{"compound": "α-Ga₂O₃(0001)/YGe interface", "method": "r2SCAN with HSE06 band edges", "remark": "this method failed its lab check", "electron injection barrier [eV]": 0.05, "hole injection barrier [eV]": 4.57}